crystal & space group & case & functional & density of states within about 0.2 eV of the Fermi level [states/eV per atom] \\
\hline
SrAg₂Sn₃ & P6/mmm, hexagonal & - & TPSS & 0.352 \\
Y₂Cr₂C₃ & C2/m, monoclinic & under biaxial strain of -2% in the (001) plane & LDA & 0.628 \\